DFT results

Q: What does collision theory for hard spheres 5 Å across give for the gas-phase oxidative addition RhCp(CO) + SiH2Cl2 → Rh(SiH2Cl)CpCl(CO) (remark: not checked against measurements; no saddle was found, and the real rate may be far lower; may be far slower at low pressure)?
A: The log10 k∞ at 100 °C (upper limit, k∞ in cm³ molecule⁻¹ s⁻¹) is -9.6, the log10 k∞ at 200 °C (upper limit, k∞ in cm³ molecule⁻¹ s⁻¹) is -9.5, the log10 k∞ at 300 °C (upper limit, k∞ in cm³ molecule⁻¹ s⁻¹) is -9.5 and the log10 k∞ at 400 °C (upper limit, k∞ in cm³ molecule⁻¹ s⁻¹) is -9.4.

Q: What does collision theory for hard spheres 5 Å across give for the gas-phase abstraction MoHCp(CO)3 + OH → MoCp(CO)3 + H2O (remark: not checked against measurements; no saddle was found, and the real rate may be far lower)?
A: The log10 k∞ at 100 °C (upper limit, k∞ in cm³ molecule⁻¹ s⁻¹) is -9.3, the log10 k∞ at 200 °C (upper limit, k∞ in cm³ molecule⁻¹ s⁻¹) is -9.2, the log10 k∞ at 300 °C (upper limit, k∞ in cm³ molecule⁻¹ s⁻¹) is -9.2 and the log10 k∞ at 400 °C (upper limit, k∞ in cm³ molecule⁻¹ s⁻¹) is -9.1.

Q: What does collision theory for hard spheres 5 Å across give for the vapor-phase conversion of MoCl4 and AlI3 into MoCl3I and AlClI2 by exchange of ligands (remark: not checked against measurements; no saddle was found, and the real rate may be far lower)?
A: The log10 k∞ at 100 °C (upper limit, k∞ in cm³ molecule⁻¹ s⁻¹) is -9.7, the log10 k∞ at 200 °C (upper limit, k∞ in cm³ molecule⁻¹ s⁻¹) is -9.7, the log10 k∞ at 300 °C (upper limit, k∞ in cm³ molecule⁻¹ s⁻¹) is -9.7 and the log10 k∞ at 400 °C (upper limit, k∞ in cm³ molecule⁻¹ s⁻¹) is -9.6.

Q: What does collision-limit rate theory on r2SCAN-D4//ωB97X-D3(BJ) give for the gas-phase reaction HfCl4 + SiH(OSiH3)3 → Hf(Si(OSiH3)3)Cl3 + HCl (second reactant: a molecular model of a hydride; surface modeled: silica) (remark: not checked against measurements; no saddle was found, and the real rate may be far lower; the new group bends back onto the metal, which a surface may not allow; one step's saddle wasn't found in DFT)?
A: The log10 k∞ at 100 °C (upper limit, k∞ in cm³ molecule⁻¹ s⁻¹) is -41.4, the log10 k∞ at 200 °C (upper limit, k∞ in cm³ molecule⁻¹ s⁻¹) is -34.8, the log10 k∞ at 300 °C (upper limit, k∞ in cm³ molecule⁻¹ s⁻¹) is -30.5 and the log10 k∞ at 400 °C (upper limit, k∞ in cm³ molecule⁻¹ s⁻¹) is -27.5.